PBEsol run on alpha-cristobalite SiO2 (101) surface carrying 4.9 × 10¹⁴ single silanols/cm², band of the antisymmetric Hf-Cl stretch of Cl bonded to Hf (one mode per cell) at the reacting site before the step O-HfCl3* + H2Se → O-HfCl2(SeH)* + HCl (earlier: HfCl4 binds at O-H and loses Cl as HCl), 1.6 nm² cell (remark: not checked against measurements; less sure, as it couples to atoms that were held; rough, from few k-points) finished: infrared intensity (per cell, summed over both in-plane directions) = 140 km/mol